Calculated properties

Chevrel-phase Mo3Te4, vanadium dopant on a Mo site, 1 in every 12 substituted by r2SCAN+rVV10 (remark: doubtful: it includes the strain energy of another functional's geometry) => substitution energy E_sub -0.04 eV
MgLaRhSi2 (I-4m2), Al dopant on a Si site, 1 in every 10 substituted by r2SCAN => substitution energy E_sub 0.85 eV
La2Pd2In (P4/mbm), Ag dopant on a Pd site, 1 in every 12 substituted by HSE06 => substitution energy E_sub 1.37 eV
TiTa2VC3 (R3m), B substituting for C (next to 3 Ta and 3 V), 1 in 12 by HSE06 => substitution energy E_sub 0.28 eV